DFT results

r2SCAN run on non-crystalline In-Ga oxide of metal composition In:Ga = 1:5, O atom (bonded to 3 Ga; 2.46 Å from the defect) at an O vacancy holding two H (charge 0; as two H on metals; the missing O was bonded to 3 Ga; nearest metals Ga at 2.0 Å, Ga at 2.1 Å, Ga at 2.5 Å, Ga at 3.4 Å and In at 3.5 Å) (remark: not checked against measurements; a learned potential made the glass; with the core hole its sign may differ) finished: initial-state O 1s binding-energy shift (relative to its element's mean in the defect-free film) = -0.22 eV, initial-state O 1s binding-energy shift (relative to the same atom without the defect) = -0.10 eV
r2SCAN+rVV10 run on hydroxylated monoclinic ZrO₂(001) (bridging OH density 7.5 nm⁻²), band of the Mo-O stretch of O bonded to Mo (one mode per cell) at the reacting site after the step O-H* + MoO2Cl2 → O-MoO2Cl* + HCl, simulation cell of 1.1 nm² (remark: the product may have lower forms) finished: mean length of the stretching bonds = 1.689 Å, Cartesian force constant between the bond's two atoms (along the bond) = 47.1 eV/Å²
HSE06 on r2SCAN geometries run on amorphous In-Zn oxide (In:Zn = 1:5), O atom (bonded to 1 In and 3 Zn; 2.91 Å from the defect) at interstitial H (charge -1; as H on metal; nearest metals Zn at 1.7 Å, Zn at 1.7 Å, Zn at 2.1 Å, Zn at 2.6 Å and In at 3.1 Å) (remark: such values missed their lab check; a learned potential made the glass; usually not the lowest form at this charge) finished: quadrupole coupling C_Q of ¹⁷O = -1.69 MHz
r2SCAN+rVV10 with HSE06 band edges run on rhombohedral Bi2Se3, Ce on Bi's site (remark: a further charge may be stable; this method missed its lab check) finished: highest stable charge = 1 e, lowest stable charge = 0.00 e